## BaCrP2O7 (P-1), (001) surface, ending in BaO over PO2
r2SCAN+U results
surface formation energy: 0.69 J m-2

## (010)-oriented monoclinic Ba3BiO6 surface (P2_1/c), top layer O, then O and BaO
r2SCAN meta-GGA results
E_vac − E_F: 5.33 eV

## cubic Pb7SnTe8 (Fm-3m)
r2SCAN+rVV10 results
heat of formation: -0.46 eV per atom

## zinc-blende Si0.5Ge0.5, boron-tin pair (B_Si–Sn_Ge), ordered alloy
HSE06 hybrid DFT results
remark: B_Si–Sn_Ge(-1) can rearrange into a lower defect
net spin moment at charge -1: 0 Bohr magnetons